Simulation summary

alpha-quartz GeO2 (P3121), N on O's site next to N on O's site, charge -1, spin 1/2, about C1 symmetry, nucleus: N with 2 Ge at 1.75 Å, part of the defect, 2.83 Å from the atom with the most spin
functional: DD-PBE0 on HSE06 geometries
remark: this charge is never the stable one
isotropic part of the nitrogen-14 hyperfine tensor: 40.2 MHz
dipolar hyperfine coupling T of ¹⁴N (A∥ = A_iso + 2T): 3.74 MHz
quadrupolar coupling constant CQ for nitrogen-14: -3.56 MHz
net unpaired spin inside the atomic Voronoi polyhedron: 0.082 electrons

wurtzite GaN (P63mc), Fe on Ga's site next to Ge on Ga's site, charge +1, spin 5/2, about Cs symmetry, nucleus: N with 3 Ga at 1.94 to 1.95 Å and 1 Fe at 1.95 Å, 1.95 Å from the atom with the most spin, mean of 2 alike
functional: PBEsol on HSE06 geometries
isotropic part of the nitrogen-14 hyperfine tensor: 4.12 MHz
dipolar hyperfine coupling T of ¹⁴N (A∥ = A_iso + 2T): 0.99 MHz
quadrupolar coupling constant CQ for nitrogen-14: -0.73 MHz
net unpaired spin inside the atomic Voronoi polyhedron: 0.210 electrons